DFT results

r2SCAN+rVV10 predicts that MgMoTeO6 (2L) (remark: this method failed a lab check: normal stiffness) has a normal stiffness of 111.1 GPa/nm.
r2SCAN+rVV10 gives SnP2S6 (2L) a normal stiffness of 49.6 GPa/nm, a shear-mode force constant per unit area of 12.5 GPa/nm and a vertical gap between the layers' outermost atomic centres of 3.206 angstrom.
r2SCAN+rVV10 predicts that La2PBr2 (2L) (remark: this method failed a lab check: normal stiffness) has a normal stiffness of 33.4 GPa/nm.
r2SCAN+rVV10 gives TaPd2Te3 (2L) a normal stiffness of 60.7 GPa/nm, a shear-mode force constant per unit area of 19.5 GPa/nm and a vertical gap between the layers' outermost atomic centres of 2.960 angstrom.